WC (R3m, no. 160) ((0001) biaxial strain, ε = -2.4%) was studied in DFT-r2SCAN, where its density of electronic states g(E) within roughly 0.2 eV on either side of the Fermi level equals 0.355 states/eV per atom and its mean carrier speed at the Fermi energy equals 4.831 10⁵ m/s. Mn2FeNi (P2/m, no. 10) ((001) biaxial strain, ε = +0.8%) was studied in DFT-r2SCAN, where its density of electronic states g(E) within roughly 0.2 eV on either side of the Fermi level equals 0.787 states/eV per atom, its mean carrier speed at the Fermi energy equals 3.231 10⁵ m/s, its spin polarization P close to the Fermi level equals -58.54 % and its largest on-site spin moment equals 3.682 Bohr magnetons. Within TPSS, AlMo3 (R-3m, no. 166) is found to have a density of electronic states g(E) within roughly 0.2 eV on either side of the Fermi level of 0.819 states/eV per atom and a mean carrier speed at the Fermi energy of 4.291 10⁵ m/s. LiAg2Al (Fm-3m) was studied in DFT (LDA), where its density of electronic states g(E) within roughly 0.2 eV on either side of the Fermi level equals 0.262 states/eV per atom and its mean carrier speed at the Fermi energy equals 12.35 10⁵ m/s.